crystal & space group & system & functional & remark & result \\
\hline
4H-SiC & P63mc & interstitial C next to interstitial C, 4H polytype, charge +1, spin 1/2, about Cs symmetry, nucleus: C with 1 C at 1.43 Å and 3 Si at 1.83 to 1.86 Å, 2.38 Å from the atom with the most spin & r²SCAN on HSE06 geometries & in a test radical the isotropic part was over 25% off the all-electron value & carbon-13 contact hyperfine coupling 15.5 MHz; axial component b of the carbon-13 hyperfine tensor (A∥ = a + 2b) 10.1 MHz \\
cubic diamond (carbon) & - & Cl substitutional, charge +1, spin 1, about C2v symmetry, nucleus: C with 4 C at 1.48 to 1.56 Å, 1.48 Å from the atom with the most spin, mean of 4 alike & DD-PBE0 on HSE06 geometries & - & carbon-13 contact hyperfine coupling -8.30 MHz; axial component b of the carbon-13 hyperfine tensor (A∥ = a + 2b) 0.53 MHz; integrated spin magnetization in the atom's Voronoi volume -0.002 electrons \\